Simulation summary

r2SCAN run on CuB2S4O16 in P-1, at 300 K finished: median lifetime (heat carriers along the best direction) = 3.2 ps
r2SCAN+U run on Ti(SO3)2 in P21/c, temp. 300 K finished: median lifetime (heat carriers along the worst direction) = 1.2 ps
r2SCAN run on CuBSe2 in C2/m, temp. 600 K finished: median lifetime (heat carriers along the worst direction) = 1.7 ps
r2SCAN+rVV10 run on PdSO3 in P21/m, temp. 300 K finished: median lifetime (heat carriers along the best direction) = 6.3 ps
r2SCAN run on RbIn(SeO4)2 in R-3, temp. 300 K finished: median lifetime (heat carriers along the worst direction) = 3.6 ps
r2SCAN run on SrMg(CO3)2 in R-3, at 300 K finished: median lifetime (heat carriers) = 1.5 ps
r2SCAN+rVV10 run on UB2O6 in C2/c, temp. 300 K finished: median lifetime (heat carriers along the best direction) = 1.6 ps
r2SCAN run on NaHF2 in Pnnm, temp. 300 K finished: median lifetime (heat carriers) = 3.8 ps
r2SCAN+U+rVV10 run on V(SO4)2 in C2/m, temp. 300 K finished: median lifetime (heat carriers along the best direction) = 2.1 ps
r2SCAN+rVV10 run on KAlH4P4O14 in P-1, temp. 300 K finished: median lifetime (heat carriers along the worst direction) = 5.3 ps
r2SCAN run on BaB2S3O13 in Pnma, temp. 300 K finished: median lifetime (heat carriers along the worst direction) = 5.1 ps
r2SCAN run on K2Pd(SO4)2 in P-1, at 300 K finished: median lifetime (heat carriers along the best direction) = 3.2 ps
r2SCAN run on CsAlF4·2H2O in C2/c, temp. 300 K finished: median lifetime (heat carriers) = 2.7 ps
r2SCAN+U run on RbFe(SO4)2 in P-3, at 300 K finished: median lifetime (heat carriers along the best direction) = 2.2 ps
r2SCAN run on CuSeO4 in P-1, temp. 300 K finished: median lifetime (heat carriers along the best direction) = 5.2 ps
r2SCAN+rVV10 run on Cu(HSeO3)2 in P21/c, temp. 300 K finished: median lifetime (heat carriers along the best direction) = 6.2 ps
r2SCAN run on Cu2SO4 in C2/c, temp. 300 K finished: median lifetime (heat carriers along the best direction) = 1.6 ps
r2SCAN run on Na2BO2(OH) in Pnma, temp. 300 K finished: median lifetime (heat carriers along the worst direction) = 1.5 ps